First-principles data

At the HSE06 level, SiGe (P-3m1) shows a theoretical VBM–CBM gap of 0.68 eV. In experiments on Si0.5Ge0.5 (alloy, amorphous), the optical gap is 1.45 eV (film, hydrogenated a-Si,Ge:H, about 50 at.% Ge, glow discharge, Tauc plot).